DFT results

[r2SCAN+U] SnMnO3 (R3c): field gradient Vzz (Mn) = 4.56 ×10²¹ V/m², field gradient's asymmetry (Mn) = 0.00, quadrupole coupling size (Mn) = 36.4 MHz, highest NQR line (Mn) = 10.9 MHz, field gradient Vzz (Sn) = 1.44 ×10²¹ V/m², field gradient's asymmetry (Sn) = 0.00